When HfW4O12 (P-1) is calculated with r2SCAN+U, the shear modulus is 67 GPa and the Young's modulus is 174 GPa. We ran DFT (PBEsol) on SmCr2Si2 (I4/mmm) and found that its shear modulus is 60 GPa and its Young's modulus is 155 GPa. When Al2Sb3F15 (P31m, trigonal) is calculated with r2SCAN meta-GGA, the shear modulus is 12 GPa and the Young's modulus is 32 GPa. We ran r2SCAN+U on Ni2CrOsO6 (R-3, rhombohedral) and found that its shear modulus is 110 GPa and its Young's modulus is 279 GPa. When BeB2N2 (R-3m, rhombohedral) is calculated with r2SCAN meta-GGA, the shear modulus is 229.2 GPa and the Young's modulus is 549 GPa. When MgZrFe2Co2 (Imm2, orthorhombic) is calculated with r2SCAN meta-GGA, the shear modulus is 71 GPa and the Young's modulus is 180 GPa. We ran r2SCAN meta-GGA on Nb6Mn6BeGeSi2As2 (P3, trigonal) and found that its shear modulus is 98 GPa and its Young's modulus is 244 GPa. When CuPdO2 (P42/mmc, tetragonal) is calculated with r2SCAN+U, the shear modulus is 30 GPa and the Young's modulus is 85 GPa.